Computed values

LAK on r2SCAN geometries gives a Ga atom (with a share of the trapped electrons; neighbours O at 1.86, 1.91 and 1.95 Å; nearest metal Ga at 2.54 Å; 1.65 Å from the defect) at an O vacancy holding one H (charge -1; as H on metal; the missing O was bonded to 1 In and 2 Ga; nearest metals Ga at 1.7 Å, Ga at 1.8 Å, In at 2.4 Å, Zn at 2.8 Å and Zn at 3.2 Å) in a-InGaZnO4 (remark: such values missed their lab check; a learned potential made the glass; metals trap two of the electrons, and in HSE06 such forms are almost never as stable as charge +1) a NQCC C_Q for Ga-71 of -25.5 MHz and a η (EFG) of 0.27.
HSE06 on r2SCAN geometries predicts that a Ga atom (bonded to 4 O; to 5 O without the defect; 2.30 Å from the defect) at an O vacancy holding one H (charge +1; as H on metal; the missing O was bonded to 2 In and 2 Ga; nearest metals Ga at 1.8 Å, In at 2.2 Å, Ga at 2.3 Å, In at 2.4 Å and Ga at 3.4 Å) in amorphous In-Ga-O with In:Ga = 2:1 (remark: such values missed their lab check; a learned potential made the glass; the structure isn't a minimum in HSE06) has a NQCC C_Q for Ga-71 of 38.1 MHz.
HSE06 on r2SCAN geometries gives a Ga atom (bonded to 4 O; 3.32 Å from the defect) at an O vacancy (charge +2; the missing O was bonded to 1 In, 2 Ga and 1 Zn; nearest metals Zn at 2.2 Å, Ga at 2.3 Å, Ga at 2.3 Å, In at 2.5 Å and Ga at 3.3 Å) in amorphous mixed oxide of indium, gallium and zinc in the atomic proportions 2:3:1 (remark: such values missed their lab check; a learned potential made the glass; includes a lasting rearrangement of the glass; the sign means little, as η is near 1) a NQCC C_Q for Ga-71 of -16.1 MHz.
r2SCAN gives a Ga atom (bonded to 4 O; to 5 O without the defect; 3.91 Å from the defect) at an O vacancy (charge +2; the missing O was bonded to 3 In and 1 Ga; nearest metals Ga at 2.2 Å, In at 2.3 Å, In at 2.8 Å and Ga at 3.9 Å) in amorphous mixed oxide of indium, gallium and zinc in the atomic proportions 10:1:1 (remark: such values missed their lab check; a learned potential made the glass; includes a lasting rearrangement of the glass) a NQCC C_Q for Ga-71 of -20.6 MHz and a η (EFG) of 0.57.